Simulation summary

Al₂NP (R3m) was studied in PET-OMAD-S (machine-learned potential), where its frequency of the lowest Γ-point optical mode (negative values denote imaginary frequencies) equals 163.3 1/cm.

ScSn₂ (I4₁/amd) was studied in LDA, where its near-Fermi-level density of states (DOS, window half-width ≈ 0.4 eV) equals 0.500 states/eV per atom.